Relaxed structures from a DFT study of Zn2SnO4 (P4122) with Mo on 25% of the Sn sites (3.1×10²¹ cm⁻³); periodic array of neutral dopants, at the undoped r2SCAN lattice

They can include metastable forms, forms that only their symmetry keeps from distorting, and reference structures, such as a clean host or a free molecule. Many lattices were held, and may come from another functional.

A doped cell (1 Mo, 16 O, 3 Sn and 8 Zn atoms, net moment 2 μB), relaxed in r2SCAN on the undoped crystal's lattice:
28
Lattice="6.133 0 0 0 6.133 0 0 0 8.6148" pbc="T T T"
O 4.52 0.085 0.026
Zn 0 1.401 0
Mo 3.066 1.419 0
O 4.497 2.935 0.08
Zn 1.55 4.571 1.089
O 3.225 1.548 2.089
O 6.079 1.565 2.055
Zn 4.731 0.009 2.162
Sn 4.682 3.057 2.151
O 3.198 4.557 2.24
O 6.051 4.57 2.188
Zn 1.567 1.55 3.21
O 4.561 3.201 4.228
Zn 0 4.739 4.307
Sn 3.066 4.7 4.307
O 1.556 6.066 4.348
O 4.577 6.066 4.267
O 1.572 3.201 4.387
Zn 4.566 1.55 5.405
O 0.082 4.57 6.426
O 2.935 4.557 6.375
Zn 1.402 0.009 6.453
O 2.908 1.548 6.526
Sn 1.451 3.057 6.463
O 0.054 1.565 6.56
Zn 4.583 4.571 7.526
O 1.636 2.935 8.535
O 1.613 0.085 8.588
